Simulation summary

Sn_ad on free-standing ML 2H-WS₂ / hybrid DFT (HSE06) / upper end of the range of stable charges 1 e / lowest thermodynamically stable charge state 0.00 e
Al₇BN₈ [Cm], Sb_{B}, atomically ordered alloy / r²SCAN with HSE06 band edges (remark: a further charge may be stable) / q_max (stable charge states) 2 e / lowest stable defect charge state -2 e
α-AlF₃ [R3̄c], Ga_{Al} / r²SCAN with HSE06 band edges (remark: a further charge may be stable) / q_max (stable charge states) 0.00 e / lowest stable defect charge state -2 e
inverse spinel Zn₂SnO₄ [P4₁22], Mgᵢ / r²SCAN with HSE06 band edges (remark: a further charge may be stable; a lower state may be missing; the guest may have taken a host atom's site) / q_max (stable charge states) 2 e
As₂Se₃ [C2/m], Si_{As}, 4i Wyckoff site, 6 Se neighbours, mean distance 2.68 Å / DD-RSH-CAM (remark: this method missed its lab check) / q_max (stable charge states) 1 e / lowest stable defect charge state 0.00 e
diamond-cubic Ge [Fd-3m], interstitial Ag / hybrid DFT (HSE06) (remark: a lower state may be missing; this method missed its lab check) / q_max (stable charge states) 1 e / lowest stable defect charge state 0.00 e
Ta₃N₅ [Cmcm], F_{N}, Wyckoff position 8f, coordinated by 3 Ta at 2.01 Å on average / DD-RSH-CAM (remark: a further charge may be stable) / q_max (stable charge states) 2 e / lowest stable defect charge state 0.00 e
wurtzite InN [P63mc], Mg on In's site / r²SCAN with HSE06 band edges (remark: this method missed its lab check) / q_max (stable charge states) 0.00 e / lowest stable defect charge state -1 e
rutile SnO₂ [P4₂/mnm], Ruᵢ / r²SCAN with HSE06 band edges (remark: a lower state may be missing; a further charge may be stable) / q_max (stable charge states) 4 e / lowest stable defect charge state 1 e
trigonal YOF, S_{O} / r²SCAN with HSE06 band edges (remark: a further charge may be stable) / q_max (stable charge states) 6 e
wurtzite GaN [P6₃mc], Co_{Ga} / DD-RSH-CAM (remark: a further charge may be stable; this method missed its lab check) / q_max (stable charge states) 0.00 e / lowest stable defect charge state -1 e
polar orthorhombic HfO₂ [Pca2₁], Ti_{Hf} / hybrid DFT (HSE06) (remark: the carriers may be the host's own; a charge may not be stable; this method missed its lab check) / q_max (stable charge states) 2 e
ZnInGaO4 [R3m], Nb on In's site / r²SCAN with HSE06 band edges (remark: a further charge may be stable) / q_max (stable charge states) 2 e / lowest stable defect charge state 0.00 e
α-Ga₂O₃, Br_{O} / DD-RSH-CAM (remark: this method missed its lab check) / q_max (stable charge states) 1 e / lowest stable defect charge state 0.00 e
cristobalite-like GeSe₂ [I4̄2d], O_{Se} / hybrid DFT (HSE06) (remark: a charge may not be stable; a further charge may be stable) / q_max (stable charge states) 0.00 e
tetragonal BaTiO₃ [P4mm], Pᵢ / DD-RSH-CAM (remark: the perfect host is probably unstable at 0 K; a lower state may be missing; this method missed its lab check) / q_max (stable charge states) 5 e / lowest stable defect charge state -1 e